First-principles data

[r2SCAN+rVV10] ordered Sr0.5Ca0.5NiAl3 in Amm2, no. 38: mean density of states in a window of roughly ±0.2 eV centred on EF = 0.469 states/eV per atom
[DFT-HSE06] Ni7 Rh1 in Fm-3m, no. 225, -0.8% isotropic strain within the (001) plane: mean density of states in a window of roughly ±0.2 eV centred on EF = 0.362 states/eV per atom, electron spin polarization in an energy window around EF = -25.78 %, maximum local spin moment = 1.159 Bohr magnetons
[DFT (LDA)] Cu1 In1 Sn6 in R-3, no. 148, uniaxial strain ε = -2.4% along [1-100] (remark: doubtful): mean density of states in a window of roughly ±0.2 eV centred on EF = 0.404 states/eV per atom, ΔE vs. the undeformed cell = 2.628 meV per atom
[PBEsol+SOC] Ba1 Bi1 S3 in Pm-3m, no. 221: mean density of states in a window of roughly ±0.2 eV centred on EF = 0.595 states/eV per atom
[DFT (LDA)] Heusler FeCo2Ga: mean density of states in a window of roughly ±0.2 eV centred on EF = 0.363 states/eV per atom, ⟨vF⟩ = 4.967 10⁵ m/s, electron spin polarization in an energy window around EF = 26.44 %, maximum local spin moment = 2.652 Bohr magnetons
[rSCAN] Ni1 P1 W1 in P-62m, no. 189, uniaxial strain ε = -3.6% along [0001]: mean density of states in a window of roughly ±0.2 eV centred on EF = 0.672 states/eV per atom
[DFT-PBEsol] N5 Zr4 in I4/m, no. 87, +1.6% isotropic strain within the (001) plane: mean density of states in a window of roughly ±0.2 eV centred on EF = 0.205 states/eV per atom, ΔE vs. the undeformed cell = 6.285 meV per atom, direction-averaged in-plane stress σip (positive for tension) = 4.627 GPa
[DFT-PBEsol] Bi1 Li3 Se4 in Cmmm, no. 65: mean density of states in a window of roughly ±0.2 eV centred on EF = 0.237 states/eV per atom